DFT results

TcO2F [Imma] | r2SCAN meta-GGA | interband ε2 (0.5 eV): 6.1 | interband ε2 (0.75 eV): 2.0 | interband ε2 (1 eV): 5.0 | interband ε2 (1.25 eV): 7.9 | interband ε2 (1.5 eV): 5.2 | interband ε2 (2 eV): 2.8
VMoCr2 [Fm-3m] | r2SCAN meta-GGA | interband ε2 (3 eV): 32 | interband ε2 (5 eV): 14